DFT results

TASK gives a sheet of P [P-3m1] (3 layers) a computed E_g of 1.10 eV. Experiment gives P (black phosphorus, Cmce) a band gap of 2.0 eV (monolayer, direct).